Simulation summary

When SrLaCu2In12 (space group I4/mmm) is calculated with DFT (r2SCAN), the E_f is -0.3 eV atom⁻¹.

We ran rev-vdW-DF2 on Li2 S4 Te1 (space group I-42m, no. 121) and found that its E_f is -0.5 eV atom⁻¹.

When Bi1 In1 Ti6 (space group Pm-3, no. 200) is calculated with DFT (LDA) (remark: doubtful: it includes the strain energy of another functional's geometry), the E_f is -0.2 eV atom⁻¹.

We ran DFT (PBEsol) on Co1 Fe1 Mn8 Ti10 (space group I4/mmm, no. 139) and found that its E_f is -0.3 eV atom⁻¹.